SCAN run on Na2Zn2S3 (P21/c), (010) slab, 3.5 Å thick film finished: ionization potential (IP) = 5.0 eV
revPBE+D3(BJ) run on antifluorite sodium telluride, (110) slab, 15.5 Å thick film finished: ionization potential (IP) = 4.6 eV
PBE+D3(BJ) run on BiSbTe3 (R3m), ultrathin sheet, 1L nanosheet finished: ionization potential (IP) = 5.1 eV
r²SCAN+D4 run on Li4AgCuSb2 (R3m), (11-20) slab, 11.5 Å thick film finished: ionization potential (IP) = 3.5 eV
GGA-PBEsol run on GaAl2As3 (P3m1), (11-20) surface, 8.0 Å film finished: ionization potential (IP) = 5.3 eV
PBE+D4 run on bismuth telluride (R-3m), ultrathin sheet, 1L nanosheet finished: ionization potential (IP) = 4.6 eV [experiment: Bi2Te3 (R-3m): ionisation energy = 5.3 eV (photoemission threshold)]
DFT-LDA run on 4H-tin disulfide, ultrathin sheet, 1L nanosheet finished: ionization potential (IP) = 7.0 eV [experiment: SnS2 (P-3m1): ionisation energy = 6.44 eV (single crystal, 300 K, slight surface contamination, possible band bending, XPS)]
PBE+D4 run on Sb2Te3 (Pnma), sheet, 2 layers finished: ionization potential (IP) = 4.6 eV
DFT-LDA run on boron nitride (P-6m2), ultrathin sheet, 4L (remark: doubtful) finished: ionization potential (IP) = 6.2 eV
r²SCAN+D3(BJ) run on In2TeSe (R3m), ultrathin sheet, 1L nanosheet (remark: doubtful) finished: ionization potential (IP) = 5.6 eV
GGA-PBE run on scandium oxide (R-3c), (0001) slab, 9.4 Å thick film finished: ionization potential (IP) = 8.2 eV
DFT-LDA run on In2AlSb3 (P3m1), (11-20) slab, 6.8 Å thick film finished: ionization potential (IP) = 4.8 eV
r²SCAN run on gallium selenide, ultrathin sheet finished: ionization potential (IP) = 6.0 eV
HSE06@PBE run on indium monotelluride (R3m), ultrathin sheet, 1L nanosheet finished: ionization potential (IP) = 5.8 eV
GGA-PBEsol run on rutile SnO2 (P42/mnm), (100) surface, 12.1 Å film finished: ionization potential (IP) = 8.0 eV [experiment: SnO2 (P42/mnm): ionisation energy = 8.6 eV]
GGA-PBEsol run on TaNbWSe4S2, ultrathin sheet (remark: doubtful) finished: ionization potential (IP) = 5.6 eV
DFT-LDA run on ScAgBr4 (P2/m), ultrathin sheet, 1L nanosheet finished: ionization potential (IP) = 6.2 eV
r²SCAN run on Cd5S3Se2 (I-4m2), (100) slab, 8.4 Å thick film finished: ionization potential (IP) = 6.1 eV
HSE run on SiGe (P3m1), (11-20) slab, 5.9 Å thick hydrogen-passivated film finished: ionization potential (IP) = 5.2 eV
PBE+D3(BJ) run on HfO2 (P-3m1), sheet, 1 layer finished: ionization potential (IP) = 7.9 eV
HSE run on InGaSeTe (R3m), ultrathin sheet, 1L nanosheet (remark: doubtful) finished: ionization potential (IP) = 5.3 eV
DFT-LDA run on In3Ga3Sb2As4 (Cm), (010) slab, 12.8 Å thick film finished: ionization potential (IP) = 4.7 eV
HSE06@PBE run on CdI2-type tin diselenide, ultrathin sheet, 3L finished: ionization potential (IP) = 6.3 eV
DFT-LDA run on ZrSn2S6 (C2/m), sheet, 1 layer finished: ionization potential (IP) = 6.7 eV